Calculated properties

Task: estimate the r²SCAN shifted to the HSE06 gap result for RbPtIrO6 (space group P312).
Answer: α at 589 nm (direct transitions only) 64 per μm

Task: estimate the r²SCAN result for Ca$_5$Si$_2$Bi (space group #140).
Answer: E$_f$ -0.76 eV/atom

Task: estimate the GW (G₀W₀@r²SCAN) result for PbCl2-type ThS2 (space group Pnma).
Answer: theoretical minimum vertical gap between the valence and conduction bands 2.07 eV, theoretical E$_{gap}$ with SO coupling 2.00 eV and theoretical minimum direct band gap with spin-orbit coupling 2.00 eV

Q: What does r²SCAN give for TiNbPt$_6$ (space group #123)?
A: The maximum spin wave speed c$_{max}$ is 20 km s⁻¹.

Task: estimate the DD-RSH-CAM result for a substitutional vanadium impurity at the copper site in SrCuInS$_3$ (space group #11).
Answer: (2-/-) charge transition level above the VBM 2.30 eV and (2-/-) charge transition level below the CBM 0.03 eV

Task: estimate the r²SCAN result for the 193Ir Mössbauer effect in Ba$_6$IrPtAg$_2$ (space group #146).
Answer: iridium quadrupole splitting Δ -0.23 mm/s, electric field gradient (EFG) V$_{zz}$ at iridium nuclei -1.52 ×10²¹ V/m² and Ir-site field-gradient asymmetry parameter 0.00

Task: estimate the r²SCAN result for LaPt4Sn2 (space group I4/mcm).
Answer: electric field gradient (EFG) V$_{zz}$ at platinum nuclei -11.4 ×10²¹ V/m² and Pt-site field-gradient asymmetry parameter 0.99

Q: What does HSE06 with spin–orbit coupling give for holes in ZrP2 (space group Pnma)?
A: The absolute Seebeck coefficient S(T = 900 K) at doping level N = 1e+20 cm⁻³ is -6 uV/K and the absolute Seebeck coefficient S(T = 900 K) at doping level N = 1e+21 cm⁻³ is 3 uV/K.

Task: estimate the r²SCAN with spin–orbit coupling result for ZrNb$_3$Co$_8$ (space group #156).
Answer: m$_{orb}$(Zr) for M ∥ c -0.024 Bohr magnetons and Zr orbital moment for magnetization along the a axis -0.027 Bohr magnetons

Q: What does r²SCAN give for MoPd$_4$Pt$_5$ (space group #123)?
A: The electric field gradient (EFG) V$_{zz}$ at molybdenum nuclei is -0.32 ×10²¹ V/m², the Mo quadrupolar coupling constant C$_Q$ (absolute value) is 0.171 MHz and the highest Mo NQR frequency is 0.051 MHz.

Q: What does r²SCAN with HSE06 band edges give for a substitutional titanium impurity at the tantalum site in M-LiTa$_3$O$_8$ (site 8f at 0.24 0.09 0.75)?
A: The (+/2+) charge transition level above the VBM is 0.85 eV.

Q: What does r²SCAN shifted to the HSE06 gap give for AgAuBr$_2$F$_3$ (space group #2)?
A: The n at 589 nm is 2.32.

Task: estimate the r²SCAN result for antisite oxygen on the nitrogen sublattice paired with a substitutional carbon impurity at the nitrogen site in sinoite (disilicon dinitride oxide).
Answer: E$_b$ ((C$_{\mathrm{N}}$–O$_{\mathrm{N}}$)$^{+}$ from C$_{\mathrm{N}}^{0}$ + O$_{\mathrm{N}}^{+}$, energy released on pairing) 0.12 eV and E$_b$ ((C$_{\mathrm{N}}$–O$_{\mathrm{N}}$)$^{2-}$ from C$_{\mathrm{N}}^{-}$ + O$_{\mathrm{N}}^{-}$, energy released on pairing) -0.34 eV

Task: estimate the r²SCAN+rVV10 result for MgAu2F8 (space group C2/m).
Answer: electric field gradient (EFG) V$_{zz}$ at gold nuclei -30.3 ×10²¹ V/m² and Au-site field-gradient asymmetry parameter 0.09

Task: estimate the r²SCAN with spin–orbit coupling result for Cs$_2$LiMnCl$_6$ (space group #12).
Answer: m$_{orb}$(Mn) for M ∥ b 0.005 Bohr magnetons

Q: What does r²SCAN give for RhPtIn (space group #194)?
A: The electric field gradient (EFG) V$_{zz}$ at platinum nuclei is -4.68 ×10²¹ V/m² and the Pt-site field-gradient asymmetry parameter is 0.00.

Q: What does r²SCAN with HSE06 band edges give for an oxygen vacancy defect in zircon-type lutetium vanadate (space group #141) (remark: further charges may be stable)?
A: The ZPL for capture of a valence-band hole (initial charge state +1) is 3.28 eV and the Franck-Condon shift d$_{FC}$ for capture of a hole by a center of charge +1 is 2.51 eV.

Task: estimate the r²SCAN result for Sr$_5$AgZn$_2$ (space group #140).
Answer: V/N 35.9 Å3/atom

Task: estimate the r²SCAN with spin–orbit coupling result for CrPaZrO$_6$ (space group #163).
Answer: MAE per unit volume 0.14 MJ/m³, magnetocrystalline anisotropy energy 0.097 meV per magnetic atom, μ₀H_a 1.1 T, magnetic hardness parameter κ 1.34 and upper bound on (BH)_max 19 kJ/m³

Task: estimate the HSE result for a random mixed crystal of ZnSi$_{0.875}$Sn$_{0.125}$As$_2$ (space group #122).
Answer: theoretical bowing parameter b of the energy gap 0.30 eV

Q: What does HSE06 with spin–orbit coupling give for holes in CdSb2O6 (space group P-31m)?
A: The absolute Seebeck coefficient S(T = 300 K) at doping level N = 1e+18 cm⁻³ is 816 uV/K, the absolute Seebeck coefficient S(T = 300 K) at doping level N = 1e+19 cm⁻³ is 617 uV/K, the absolute Seebeck coefficient S(T = 300 K) at doping level N = 1e+20 cm⁻³ is 420 uV/K and the absolute Seebeck coefficient S(T = 300 K) at doping level N = 1e+21 cm⁻³ is 228 uV/K.

Q: What does r²SCAN give for LiCeCd6 (space group P4/mmm)?
A: The PDOS(E$_F$) of cerium 5d orbitals per eV per atom of Ce is 1.16, the PDOS(E$_F$) of cerium 4f orbitals per eV per atom of Ce is 0.31 and the PDOS(E$_F$) of cadmium 4d orbitals per eV per atom of Cd is 0.006.

Q: What does r²SCAN give for KCr4VSe8 (space group P-1)?
A: The mean net atomic charge of K from Bader analysis is 0.85 e, the mean net atomic charge of Cr from Bader analysis is 1.25 e, the mean net atomic charge of V from Bader analysis is 1.42 e and the mean net atomic charge of Se from Bader analysis is -0.91 e.

Q: What does r²SCAN give for Y$_2$NiP (space group #11)?
A: The electric field gradient (EFG) V$_{zz}$ at nickel nuclei is 4.29 ×10²¹ V/m², the Ni-site field-gradient asymmetry parameter is 0.03, the Ni quadrupolar coupling constant C$_Q$ (absolute value) is 16.8 MHz, the highest Ni NQR frequency is 8.40 MHz, the electric field gradient (EFG) V$_{zz}$ at phosphorus nuclei is 0.83 ×10²¹ V/m² and the P-site field-gradient asymmetry parameter is 0.60.